DFT results

step MoCl* → Mo* + Cl* on the Si-terminated Mo$_{3}$Si(110) surface with a Si precoverage of 5.9 nm⁻², cell cross-section 1.35 nm^2; harmonic transition-state theory on rev-vdW-DF2 (remark: this method missed its lab check on clean surfaces' barriers; the surface itself rearranges; the products may have a lower form, or attract); log10 of the backward rate constant in s⁻¹ (300 °C, per site at unit coverages) 13.1
SiH$_{4}$(ads) → SiH$_{3}$(ads) + H(ads) on Mo(110) at an I precoverage of 6.2 nm⁻², cell cross-section 1.12 nm^2; harmonic transition-state theory on optB88-vdW//rev-vdW-DF2 (remark: the same calculation in rev-vdW-DF2 missed its lab check on clean surfaces' barriers; an adsorbed state may be short-lived; the saddle is mainly another motion than the bond's breaking); log10 of the backward rate constant in s⁻¹ (300 °C, per site at unit coverages) 2.9
CH$_{3}$N(ads) → CH$_{3}$(ads) + N(ads) on Ti$_{5}$Si$_{3}$(0001) with mixed Si/Ti termination; harmonic transition-state theory on optB88-vdW//rev-vdW-DF2 (remark: the same calculation in rev-vdW-DF2 missed its lab check on barriers; the program warned about an electronic state; an adsorbed atom has sunk below the surface); log10 of the backward rate constant in s⁻¹ (300 °C, per site at unit coverages) -23.2
the reaction SiHCl3* → SiHCl2* + Cl* on Ni-terminated δ-Ni2Si(100) (axes b < a < c) precovered with 13.4 Si per nm², 1.05 nm² cell; harmonic transition-state theory on r²SCAN+rVV10//rev-vdW-DF2 (remark: the same calculation in rev-vdW-DF2 missed its lab check on clean surfaces' barriers; the surface itself rearranges); log10 of the backward rate constant in s⁻¹ (300 °C, per site at unit coverages) -8.4